Task: estimate the r²SCAN+D3(BJ) result for a sheet of ZrTiI4 (Cm) (3 layers) (remark: doubtful).
Answer: ionization energy 4.12 eV

Q: What does HSE give for the (100) face of Ba2SrB2O6 (C2/m) (thickness t = 8.5 Å)?
A: The ionization energy is 4.89 eV.